[PBE+D3(BJ)] ordered GaP0.5Sb0.5 (Pmn2_1, No. 31), (100) slab, 6.2 Å film: electron affinity = 4.54 eV
[HSE06@PBE] In1 S1 (R3m, No. 160), 2D form, 1 layer: electron affinity = 4.26 eV
[PBEsol+U] Ba1 O6 Sn1 Sr1 Ti1 (I-4, No. 82), (100) slab, 11.3 Å film: electron affinity = 3.45 eV
[DFT-PBE] zinc blende Si0.5Ge0.5, (110) slab, 21.5 Å film, hydrogen-capped: electron affinity = 3.66 eV
[DFT-r2SCAN] B1 Rb1 Se3 (P2_1/c, No. 14), (001) slab, 5.9 Å film: electron affinity = 2.98 eV
[DFT-r2SCAN] O7 Sc2 Si1 Ti1 (Cm, No. 8), (010) slab, 13.0 Å film: electron affinity = 2.22 eV
[PBE+D3(BJ)] ordered Sn0.5Ge0.5 (Pmma, No. 51), (001) slab, 6.3 Å film, hydrogen-capped: electron affinity = 4.36 eV
[DFT-PBEsol] ordered Zr0.5Ti0.5O2 (I-4m2, No. 119), (100) slab, 7.8 Å film: electron affinity = 3.94 eV